{"formula": "unsupported 8-cation-layer ZrO2 (110) slab cleaved from the monoclinic P21/c phase", "case": "uncapped, biaxial strain: +1.5%", "xc": "r²SCAN+rVV10", "remark": "not checked against measurements", "spacing between cation layers 1 and 2 (counted from the surface, mean of both faces) [Å]": 1.221, "spacing between cation layers 2 and 3 (counted from the surface, mean of both faces) [Å]": 2.286, "spacing between cation layers 3 and 4 (counted from the surface, mean of both faces) [Å]": 1.396, "spacing between cation layers 4 and 5 (counted from the surface, mean of both faces) [Å]": 2.192}
{"formula": "a free-standing (010) film of 6 cation layers cut from polar orthorhombic (Pca21) Hf0.5Zr0.5O2", "case": "polar axis c, Hf and Zr in alternate planes, with 1 NH3 taken up on each face per 27 Å² cell", "xc": "r²SCAN+rVV10", "remark": "not checked against measurements", "spacing between cation layers 1 and 2 (counted from the surface, mean of both faces) [Å]": 2.273, "spacing between cation layers 2 and 3 (counted from the surface, mean of both faces) [Å]": 2.701, "spacing between cation layers 3 and 4 (counted from the surface, mean of both faces) [Å]": 2.328}
{"formula": "vacuum-separated HfO2 (001) slab containing 6 cation planes and constructed from the antipolar orthorhombic structure (space group Pbca)", "case": "Miller indices referred to a 10.0 × 5.2 × 5.0 Å cell, clean surface", "xc": "r²SCAN+rVV10", "remark": "not checked against measurements", "spacing between cation layers 1 and 2 (counted from the surface, mean of both faces) [Å]": 2.273, "spacing between cation layers 2 and 3 (counted from the surface, mean of both faces) [Å]": 2.570, "spacing between cation layers 3 and 4 (counted from the surface, mean of both faces) [Å]": 2.517}